SnZnCl6 (space group No. 147) by EV93 → calculated bandgap 1.56 eV
ordered Hf0.75Zr0.25S0.5Se1.5 (space group No. 156) by r²SCAN0 → calculated direct band gap 2.663 eV
Co2Ru2NbTi (space group No. 44), +0.75% equibiaxial strain in (010) by r²SCAN+rVV10 → DOS near E_F (about ±0.2 eV) 1.180 states/eV per atom
Cu7Au (space group No. 225) by WC → bulk modulus B 168 GPa
Tl3Sc5 (space group No. 123) by r²SCAN (remark: doubtful: it includes the strain energy of another functional's geometry) → heat of formation -0.27 eV per atom
NaLiMgZrSe4 (space group P2/m), -0.5% uniaxial strain along [100] by GGA-PBEsol → CBM effective mass 0.38 m_e
Ga2Ag7 (space group No. 164) by GGA-PBEsol → volume 16.5 Å3/atom
GaPd6 (space group No. 148) by r²SCAN → volume 14.9 Å3/atom
C16H30Si2 (space group No. 2), P = 1.5 GPa by r²SCAN+D3(BJ) (remark: without LO-TO splitting) → top zone-centre optical mode 3149 cm-1
Li2SrSiTe4 (space group No. 113) by GGA-PBEsol (remark: doubtful) → DOS near E_F (about ±0.4 eV) 0.371 states/eV per atom
LiCrSe2 (space group R-3m) by GGA-PBEsol → net spin moment 0.75 Bohr magnetons per atom
MnAg2SeO6 (space group No. 146), in the Ag2MnTeO6 lattice by HSE06 → calculated bandgap 1.76 eV